Crystal, Space group, Theory, Remark, Theoretical VBM–CBM gap [eV], lab value
RbBaYWO6, "P42/mmc, tetragonal", r2SCAN, -, 2.9, -
LaAlGeO5, "Pbam, orthorhombic", r2SCAN, -, 4.5, -
PdBr2, Pnma, r2SCAN, -, 0.9, -
KBa2SrTi2Ta2O12, "P63/mmc, hexagonal", r2SCAN, -, 0.4, -
MoB2 (molybdenum diboride), "I41/amd, tetragonal", r2SCAN, -, 0.0, "MoB2 (hexagonal, P6/mmm): band gap 0 eV (metallic, no gap)"
GdYH2O2, "I-42d, tetragonal", HSE06, -, 4.8, -
Li6TaTe4I3, R3, PBE0, -, 3.4, -
Sr2ZrO4, Pbca, r2SCAN, -, 4.2, -
PbHfSiO5, "P-1, triclinic", r2SCAN, -, 4.3, -
Sm2Zr3O9, "C2, monoclinic", HSE06, 4f levels left out, 5.5, -
Ti2MnNi3Sb3, "Imm2, orthorhombic", r2SCAN, -, 0.0, -
chalcopyrite copper thiogallate, -, DD-RSH-CAM with spin-orbit coupling, -, 2.8, band gap 2.33 eV
La2Sn2O5S2, "I4/mmm, tetragonal", HSE06, -, 1.7, -
Ge3TeSe2, P3m1, HSE06, -, 0.7, -
ordered ScGaTi2Ta0.25Nb0.75SbO12, "Cm, monoclinic", HSE06, -, 3.9, -
ScZr, P-6m2, r2SCAN, -, 0.0, -
B6O (hexaboron monoxide), "R-3m, rhombohedral", HSE06, -, 2.8, -
Ba2Ca2Zn3As3F5, "R-3m, rhombohedral", HSE06, -, 1.2, -
BiIn7Sb2Te6, "P1, triclinic", HSE06, -, 1.0, -
CsY2Ag3Te5, Cmcm, HSE06, -, 1.8, -
Ge10Se3, "Im-3, cubic", HSE06, -, 0.9, -
OsBeGe, "I4mm, tetragonal", HSE06, -, 1.0, -
Y3N2F2, "Cmcm, orthorhombic", r2SCAN+D4, -, 0.0, -
BHS, P63mc, HSE06+D3, -, 4.6, -